When the bond-breaking step MoO2Br2* → MoO2Br* + Br* on hydrogen-precovered molybdenum (110), 10.7 H nm⁻² (1.12 nm² surface supercell) is calculated with harmonic transition-state theory on r²SCAN+rVV10//rev-vdW-DF2 (remark: the same calculation in rev-vdW-DF2 missed its lab check on clean surfaces' barriers; the layer rearranges into a higher form than its reference, and a lower one may exist; may be too fast, as any rise to the separated fragments isn't counted), the log10 of the reaction probability per collision from the gas (300 °C, if the layer doesn't block it) is 0.0.

When the reaction Ru(acac)2(CO)2* → Ru(acac)2(CO)* + CO* on Ru(0001) precovered with 7.5 H per nm² (1.59 nm² cell, acac: acetylacetonate) is calculated with harmonic transition-state theory on rev-vdW-DF2 (remark: this method missed its lab check on clean surfaces' barriers; any barrier to entering the layer is left out; may be too fast, as any rise to the separated fragments isn't counted), the log10 of the reaction probability per collision from the gas (300 °C, if the layer doesn't block it) is 0.0.

When the reaction Rh(C2H4)2(Cp)* → Rh(cyclo[CCHCHCHCH])(C2H4)2* + H* on Rh(111) precovered with 10.2 O per nm² (1.57 nm² cell) is calculated with harmonic transition-state theory on rev-vdW-DF2 (remark: this method missed its lab check on clean surfaces' barriers; any barrier to entering the layer is left out; may be too fast, as any rise to the separated fragments isn't counted), the log10 of the reaction probability per collision from the gas (300 °C, if the layer doesn't block it) is -0.1.